Simulation summary

Compound & Space group & Case & Method & Remark & Result \\
\hline
Sr$_3$Fe$_2$O$_4$Br$_2$ & I4/mmm & constrained to the Sr$_3$Fe$_2$O$_4$Cl$_2$ lattice & PET-OMat-S (machine-learned potential) & - & second-order elastic constant C$_{44}$ 33.58 GPa; polycrystalline Poisson's ratio ν (Hill average) 0.269; longitudinal sound velocity v$_l$ (polycrystalline) 5.035 km/s; transverse sound velocity v$_t$ of the polycrystalline aggregate 2.829 km/s; elastic Debye temperature θ$_D$ 363.3 K \\
tetragonal triuranium silicide & - & - & mBEEF & - & density of electronic states g(E) within roughly 0.4 eV on either side of the Fermi level 1.974 states/eV per atom \\
Nb$_3$SeS & Cmcm & - & rev-vdW-DF2 & - & heat of formation -0.74 eV atom⁻¹ \\
KIrTe2 & P-3m1 & - & r²SCAN & - & heat of formation -0.65 eV atom⁻¹ \\
CrAu$_5$ & C2/m & - & optB88-vdW & - & density of electronic states g(E) within roughly 0.4 eV on either side of the Fermi level 0.402 states/eV per atom; maximum local spin moment 3.800 μ_B \\
Ba$_3$Pb$_2$Nb$_4$O$_{15}$ & P3m1 & - & r²SCAN & - & atomic volume 14.1 Å3/atom \\
C18H16O4S2 & P21/c & - & r2SCAN+D3(BJ) & doubtful & electron band mass 8.13 m0 \\
C$_8$H$_4$Cr$_2$Te$_8$P$_2$ & Cmce & - & HSE & - & computed energy band gap 1.03 eV \\
Co$_2$Cu$_2$NiAl$_5$ & P-1 & - & SOGGA & doubtful: it includes the strain energy of another functional's geometry & heat of formation -0.46 eV atom⁻¹ \\
LiGeBiS3 & P3m1 & - & GAM & - & softest optical mode frequency at q = 0 (negative if unstable) 21.60 cm-1; average high-frequency dielectric constant 9.002; orientationally averaged refractive index in the long-wavelength limit 3.000 \\
AuAlO2 & Pna21 & on the lattice of AgAlO2 & r²SCAN & - & computed minimum vertical band gap 1.382 eV \\
Mg$_3$ZnSe$_2$Te$_2$ & R3m & - & MN12-SX & - & computed minimum vertical band gap 2.241 eV \\